Simulation summary

AlSc2N3 in P-3m1, #164 / PBE / reciprocal of the direction-averaged inverse hole effective mass: 0.435 m0 / Hill shear modulus: 143.9 GPa / E_Hill: 351.9 GPa / single-crystal elastic constant C11: 423.8 GPa / single-crystal elastic constant C12: 120.3 GPa
CaAl2ZrO6 in R32, at 4.5 GPa / PBEsol / reciprocal of the direction-averaged inverse hole effective mass: 0.972 m0
GaAl3O6 in R3 / r2SCAN / reciprocal of the direction-averaged inverse hole effective mass: 1.818 m0
LaBiAl2O6 in I-42m, #121, +1.5% uniaxial strain parallel to [100] / r2SCAN (remark: doubtful) / reciprocal of the direction-averaged inverse hole effective mass: 1.404 m0
SrCaHf2O6 in P4/mmm, #123 / PBEsol+U (remark: doubtful) / reciprocal of the direction-averaged inverse hole effective mass: 1.232 m0
GaBP2 in P3m1 / PW91 / reciprocal of the direction-averaged inverse hole effective mass: 0.319 m0 / Hill shear modulus: 75.11 GPa / E_Hill: 181.5 GPa / single-crystal elastic constant C11: 197.8 GPa / single-crystal elastic constant C12: 48.78 GPa
palladium thiophosphate (Pd3P2S8) in P-3m1, #164 / rev-vdW-DF2 / reciprocal of the direction-averaged inverse hole effective mass: 1.199 m0
ordered MoS0.5Se1.5, two-dimensional structure, strained +0.8% along both in-plane axes / PBEsol / reciprocal of the direction-averaged inverse hole effective mass: 0.623 m0 / strain energy: 1.532 meV per atom / mean in-plane 2D stress (positive = tensile): 1.166 N/m
Zn5STe4 in R3m / LDA / reciprocal of the direction-averaged inverse hole effective mass: 0.190 m0
Y2GeSiO7 in C2/m, #12, C2/m-ordered, unlike-pair fraction 100% / PBE (remark: doubtful) / reciprocal of the direction-averaged inverse hole effective mass: 2.899 m0
ordered Hf0.2Zr0.8O2 in R-3m, #166, at 10 GPa / r2SCAN+D3(BJ)-ATM / reciprocal of the direction-averaged inverse hole effective mass: 0.713 m0
In2Ga4P5As in Cm, #8, -3.6% uniaxial strain parallel to [100] / revPBE / reciprocal of the direction-averaged inverse hole effective mass: 0.249 m0
Sc2GaAlO6 in R3, #146, (0001) in-plane biaxial strain of -3% / MS2 (remark: doubtful) / reciprocal of the direction-averaged inverse hole effective mass: 3.944 m0
ordered SnS1.5Se0.5 in P3m1, #156, (0001) in-plane biaxial strain of -1% / PBE+D3(BJ) / reciprocal of the direction-averaged inverse hole effective mass: 0.511 m0 / strain energy: 2.238 meV per atom / mean in-plane stress σ_∥ (positive = tensile): -1.460 GPa
high tridymite (silica) / PBE (remark: doubtful) / reciprocal of the direction-averaged inverse hole effective mass: 1.494 m0
lanthanum disilicate (La2Si2O7) in P21/m, #11, (001) plane strained biaxially by +1.5%, remaining dimensions unchanged / PBEsol / reciprocal of the direction-averaged inverse hole effective mass: 2.038 m0 / strain energy: 4.781 meV per atom / mean in-plane stress σ_∥ (positive = tensile): 3.374 GPa
WO3 in P-421m, +2.4% biaxial strain in the (001) plane / PBE (remark: doubtful) / reciprocal of the direction-averaged inverse hole effective mass: 1.772 m0
Pb2HfTiO6 in I4mm, #107, (100) in-plane biaxial strain of +2% / PBEsol / reciprocal of the direction-averaged inverse hole effective mass: 0.513 m0 / strain energy: 6.914 meV per atom / mean in-plane stress σ_∥ (positive = tensile): 4.343 GPa
PZT 50/50 (Pb2ZrTiO6) in Pmm2, #25, (001) in-plane biaxial strain of -1.5% / SCAN (remark: doubtful) / reciprocal of the direction-averaged inverse hole effective mass: 0.521 m0
magnesium silicon arsenide (MgSiAs2) in Pna21, #33 / GLLB-SC / reciprocal of the direction-averaged inverse hole effective mass: 0.353 m0
NaYbS2 in R-3m, #166, lattice fixed to that of NaYbSe2 / PBE (remark: doubtful) / reciprocal of the direction-averaged inverse hole effective mass: 0.548 m0
BiSbS3, two-dimensional structure / PBEsol (remark: doubtful) / reciprocal of the direction-averaged inverse hole effective mass: 0.567 m0
Mg2InAl3O8 in Cm, #8, (100) in-plane biaxial strain of -0.8% / PBEsol / reciprocal of the direction-averaged inverse hole effective mass: 3.594 m0 / strain energy: 1.599 meV per atom / mean in-plane stress σ_∥ (positive = tensile): -2.835 GPa
Ge3SiO8 in P2/m, +0.8% biaxial strain in the (010) plane / PW91 / reciprocal of the direction-averaged inverse hole effective mass: 1.332 m0
Sr2ScTaO6 in Amm2, #38 / r2SCAN (remark: doubtful) / reciprocal of the direction-averaged inverse hole effective mass: 1.465 m0
MgCdZnS3 in P3m1, #156 / mBJ (remark: doubtful) / reciprocal of the direction-averaged inverse hole effective mass: 0.769 m0
ZnPbSn2O6 in Cm, #8 / mBJ (remark: doubtful) / reciprocal of the direction-averaged inverse hole effective mass: 4.259 m0
Cd4PTe2Br in Pmm2, #25, +2.4% uniaxial strain parallel to [100] / PW91 / reciprocal of the direction-averaged inverse hole effective mass: 0.360 m0 / strain energy: 2.324 meV per atom / tension-positive uniaxial stress: 0.921 GPa
Ga3P2N in Cmc21 / vdW-DF-cx / reciprocal of the direction-averaged inverse hole effective mass: 0.305 m0
cubic zirconium dioxide / RPBE / reciprocal of the direction-averaged inverse hole effective mass: 0.703 m0
Te2Nb2O9 in Fdd2, #43 / r2SCAN / reciprocal of the direction-averaged inverse hole effective mass: 1.382 m0
AlGa2N3 in Cc, #9, -1% uniaxial strain parallel to [100] / PBE / reciprocal of the direction-averaged inverse hole effective mass: 0.529 m0 / strain energy: 0.939 meV per atom / tension-positive uniaxial stress: -2.647 GPa